Computed values

TiTaC2 in R-3m, (10-14) surface, slab: large
functional: learned potential, on a structure that it relaxed and DFT didn't
MLIP adsorption energy of H (MLIP-relaxed structure, no DFT relaxation): 0.11 eV
MLIP adsorption energy of S (MLIP-relaxed structure, no DFT relaxation): -0.85 eV
ΔE_H* − ΔE_S* (ML potential, geometry relaxed by the same potential and not by DFT): 0.97 eV

Zn₂InGaSb₂Te₂ in P1
functional: r²SCAN+rVV10
computed minimum vertical gap between the valence and conduction bands: 0.84 eV

Sr5H2Si2O8 in P21/c
functional: HSE06
computed bandgap energy: 5.31 eV

FeAs₃ in P2₁/c
functional: r2SCAN
mass per unit volume: 6.81 g/cm³
formation energy ΔEcp relative to the most competing phases: 46 meV/atom
cohesive energy Ec: 3.37 eV atom⁻¹